At the r2SCAN+rVV10 level, S-substituted amorphous HfO2 (10.0 O/nm² replaced, initially bare surface) (1.20 nm² cell) (remark: a rebuilt layer, which a real surface needn't reach; one patch of a glass that a learned potential made; the slab may be too thin) shows a HOMO level of the slab's upper half relative to vacuum of -6.76 eV and a lowest unoccupied state in the upper half of the slab, referenced to the vacuum level of -4.61 eV. According to scalar-relativistic r2SCAN, an isolated pair of neutral Ni and Bi atoms (lowest electronic state found, the interaction energy over the bare nuclei's repulsion) (remark: not checked against measurements; lacks spin-orbit coupling, which matters here) has an interatomic screening function at 1 Å separation of 0.00587, an interatomic screening function at 1.1 Å separation of 0.00405, an interatomic screening function at 1.2 Å separation of 0.00278, an interatomic screening function at 1.3 Å separation of 0.00189, an interatomic screening function at 1.4 Å separation of 0.00128 and an interatomic screening function at 1.5 Å separation of 0.000848. According to r2SCAN-D4//ωB97X-D3(BJ), the gas-phase ion-pair formation e⁻ + Al(NEt2) → Al⁻ + NEt2⁺ (rearranged) + e⁻ (remark: not checked against measurements) has a thermodynamic threshold (T = 0 K) of 8.15 eV. According to DFT (r2SCAN), an O atom (bonded to 1 In and 3 Zn; 3.54 Å from the defect) at an O vacancy holding one H (charge +1; as H on metal; the missing O was bonded to 2 In and 2 Zn; nearest metals In at 2.2 Å, Zn at 2.3 Å, Zn at 3.2 Å, In at 3.3 Å and Ga at 3.5 Å) in a-InGaZnO4 (low density, 5.24 g/cc) (remark: such values missed their lab check; a learned potential made the glass; includes a lasting rearrangement of the glass; the sign means little, as η is near 1) has a nuclear quadrupole coupling constant C_Q of ¹⁷O of 1.94 MHz and an EFG tensor asymmetry of 0.99.